Compound & Symmetry & Case & Theory & Volume [Å³/atom] \\
\hline
rhombohedral yttrium carbide (Y$_3$C$_2$) & R$\bar{3}$m & at 0.5 GPa & PBEsol & 20 \\